Calculated properties

DFT-r2SCAN run on Ir3 O8 Ru1 [Immm, no. 71] finished: inverse absorption coefficient α⁻¹ at 30.4 nm from time-dependent density functional theory = 11.4 nm, inverse absorption coefficient α⁻¹ at 58.4 nm from time-dependent density functional theory = 6.4 nm, R(30.4 nm) from TDDFT = 2.24 %, R(58.4 nm) from TDDFT = 13.0 %
DFT-r2SCAN run on Al10 Gd1 Ru2 [Cmcm, no. 63] finished: inverse absorption coefficient α⁻¹ at 30.4 nm from time-dependent density functional theory = 38.6 nm, inverse absorption coefficient α⁻¹ at 58.4 nm from time-dependent density functional theory = 40.3 nm, R(30.4 nm) from TDDFT = 0.38 %, R(58.4 nm) from TDDFT = 3.69 %
DFT-r2SCAN run on Ge1 Mn2 [P63/mmc, no. 194] finished: inverse absorption coefficient α⁻¹ at 30.4 nm from time-dependent density functional theory = 31.3 nm, inverse absorption coefficient α⁻¹ at 58.4 nm from time-dependent density functional theory = 16.9 nm, R(30.4 nm) from TDDFT = 0.22 %, R(58.4 nm) from TDDFT = 8.4 %
DFT-r2SCAN run on As3 O7 Ru1 [C2221, no. 20] finished: inverse absorption coefficient α⁻¹ at 30.4 nm from time-dependent density functional theory = 20.6 nm, inverse absorption coefficient α⁻¹ at 58.4 nm from time-dependent density functional theory = 8.2 nm, R(30.4 nm) from TDDFT = 0.65 %, R(58.4 nm) from TDDFT = 11.2 %
DFT-r2SCAN run on Ca1 S8 V4 [F-43m, no. 216] finished: inverse absorption coefficient α⁻¹ at 30.4 nm from time-dependent density functional theory = 48.0 nm, inverse absorption coefficient α⁻¹ at 58.4 nm from time-dependent density functional theory = 12.1 nm, R(30.4 nm) from TDDFT = 0.26 %, R(58.4 nm) from TDDFT = 14.9 %
DFT-r2SCAN run on Cr4 Ga1 Se8 [F-43m, no. 216] finished: inverse absorption coefficient α⁻¹ at 30.4 nm from time-dependent density functional theory = 122.9 nm, inverse absorption coefficient α⁻¹ at 58.4 nm from time-dependent density functional theory = 17.5 nm, R(30.4 nm) from TDDFT = 0.13 %, R(58.4 nm) from TDDFT = 9.1 %
DFT-r2SCAN run on Fe1 P4 Si4 [P1, no. 1] finished: inverse absorption coefficient α⁻¹ at 30.4 nm from time-dependent density functional theory = 119.9 nm, inverse absorption coefficient α⁻¹ at 58.4 nm from time-dependent density functional theory = 26.5 nm, R(30.4 nm) from TDDFT = 0.33 %, R(58.4 nm) from TDDFT = 16.8 %
DFT-r2SCAN run on CuCo4S8 [F-43m] finished: inverse absorption coefficient α⁻¹ at 30.4 nm from time-dependent density functional theory = 51.4 nm, inverse absorption coefficient α⁻¹ at 58.4 nm from time-dependent density functional theory = 8.6 nm, R(30.4 nm) from TDDFT = 0.45 %, R(58.4 nm) from TDDFT = 23.8 %